Calculated properties

Rb2Ca2AsSb (P4mm), +0.5% biaxial strain in the (001) plane by r²SCAN => calculated band gap E$_g$ 2.0 eV
PbSi9 (I-4), +3.6% shear strain between [110] and [001] by r²SCAN => calculated band gap E$_g$ 0.4 eV
Ge$_2$NiPt (Pmn2$_1$), +3.6% shear strain between [010] and [001] by GGA-PBEsol => calculated band gap E$_g$ 0.0 eV
β-quartz silicon dioxide by HSE06@PBE => calculated band gap E$_g$ 7.4 eV; vs experiment: SiO2 (quartz, P3121): band gap = 9.0 eV (approximate)
CdGeNP (P3m1) by PBE0 => calculated band gap E$_g$ 1.8 eV
In6Al2N7Sb (Cm) by HSEsol => calculated band gap E$_g$ 0.0 eV
AlN$_3$Y$_2$ (P-3m1), at 8 GPa by r²SCAN => calculated band gap E$_g$ 0.8 eV
MoS$_8$Ta$_2$W (P3m1), at 2 GPa by rev-vdW-DF2 => calculated band gap E$_g$ 0.0 eV
Nb$_2$Ru$_5$Ta$_2$Ti (P4/mmm), +3% biaxial strain in the (001) plane by GGA-PBE => calculated band gap E$_g$ 0.0 eV
ZrTi3O8 (C2/m) by r²SCAN => calculated band gap E$_g$ 2.4 eV
K$_3$Nb$_2$O$_9$Ta (Amm2) by PBE0@PBE => calculated band gap E$_g$ 4.6 eV
Ni$_3$SiW$_2$ (P6$_3$/mmc), -0.5% uniaxial strain along [0001] by GGA-PBEsol => calculated band gap E$_g$ 0.0 eV
S$_2$SeSn$_4$Te (Pm), +1% biaxial strain in the (100) plane by GW (G₀W₀@PBEsol) => calculated band gap E$_g$ 0.7 eV
As$_2$Sn$_2$Sr (R-3m), on the lattice of NaSn2As2 by r²SCAN => calculated band gap E$_g$ 0.0 eV
hafnium(IV) selenide (HfSe$_2$) (Pa-3) by HSE06 => calculated band gap E$_g$ 0.6 eV; vs experiment: HfSe2 (phase not stated): band gap = 1.13 eV (indirect, bulk)
ordered In$_{0.75}$Ga$_{0.25}$Se (P3m1), -2% biaxial strain in the (0001) plane by HSE06@PBE => calculated band gap E$_g$ 1.3 eV
Ni2PAs (P-6m2), +2% biaxial strain in the (0001) plane by BLYP => calculated band gap E$_g$ 0.0 eV
BiO$_6$Sr$_2$Ta (Amm2), +2% biaxial strain in the (010) plane, other dimensions held by LAK => calculated band gap E$_g$ 1.5 eV
ordered Ge$_{0.5}$Si$_{0.5}$O$_2$ (C2) by HSE06@PBE => calculated band gap E$_g$ 6.2 eV
MoS$_2$Se$_2$Ta (P-6m2), +4.5% shear strain between [11-20] and [1-100] by r²SCAN+rVV10 => calculated band gap E$_g$ 0.0 eV
zinc-blende ZnTe, +2.25% biaxial strain in the (001) plane, other dimensions held by GGA-PBEsol => calculated band gap E$_g$ 1.0 eV; vs experiment: unstrained ZnTe (sphalerite, F-43m): band gap = 2.25 eV (at Γ)
S$_3$Se$_5$Sn$_3$Ti (P3m1), +0.5% biaxial strain in the (0001) plane by r²SCAN => calculated band gap E$_g$ 0.4 eV
lead zirconate titanate 50/50 (Pb$_2$ZrTiO$_6$) (Fm-3m), at 7.5 GPa by PBE0 => calculated band gap E$_g$ 4.5 eV
lithium gallium sulfide (LiGaS$_2$) (P3m1) by MS2 => calculated band gap E$_g$ 0.0 eV; vs experiment: LiGaS2 (Pna21): band gap = 4.15 eV